The reaction [C6H5N]* + Hf(NMe2)4 → NMe2* + [C6H5N]Hf(NMe2)3 (Hf(NMe2)4 = tetrakis(dimethylamido)hafnium) at a full inhibitor layer of aniline (bound by aniline → C6H6N* + ½ H2; 4.0 per nm²), less one molecule per cell, on Ru(0001) + (2×2)-O_hcp at θ = 1/4 (1.76 nm² supercell) was studied in r²SCAN+rVV10 (remark: not checked against measurements; the top may be a constrained point on the way into the layer), where its transition-state energy relative to the separated reactants equals 1.11 eV and its activation barrier relative to the adsorbed state equals 2.30 eV.